1. TiN (titanium mononitride) (Fm-3m), open-type step running in the [11-2] direction on the (111) facet with titanium termination, unreconstructed, one layer high, from the vicinal (7 11 9) surface with terraces 13.4 Å wide, lowest-energy edge termination in PBEsol at midway chemical potentials, whose least coordinated atom is Ti with 3 neighbours, with 1 more N atom per period than the crystal and its terraces would have: LDA on rescaled PBEsol geometries (remark: such dipoles came out smaller than the few measured ones) dipole moment per step-edge period μ<sub>step</sub> (positive for a work function decrease) 0.817 D